First-principles data

| crystal | space group | case | theory | calculated band gap [eV] |
|---|---|---|---|---|
| Cd2MgZn3S2Se4 | P1 | - | PBEsol+U | 1.4 |
| rhombohedral InAl<sub>5</sub>N<sub>4</sub>Sb<sub>2</sub> | R3 | in the InAl<sub>5</sub>N<sub>4</sub>As<sub>2</sub> lattice | HSE06 | 0.6 |